## AlIn3P2As2 (space group Pm)
DFT-LDA results
remark: doubtful: it includes the strain energy of another functional's geometry
energy of mixing from In2PAs and Al2PAs in the Pmn21 structure: 5.786 meV/atom